Compound; Space group; Case; Functional; Calculated band-gap energy [eV]
Ta4AuC2As; P-6m2; +0.8% biaxial strain in the (0001) plane; r2SCAN+rVV10; 0.00